Calculations on CsH₃P₂O₇·H₂O in P1̄ with DFT-r2SCAN yield an electron occupation of the 5p subshell per cesium atom of 6.0, an occupied Cs 5p band centre relative to the VBM of -5.03 eV, an electron occupation of the 1s subshell per hydrogen atom of 0.4, an occupied H 1s band centre relative to the VBM of -6.55 eV, an electron occupation of the 3p subshell per phosphorus atom of 1.1 and an occupied P 3p band centre relative to the VBM of -5.26 eV.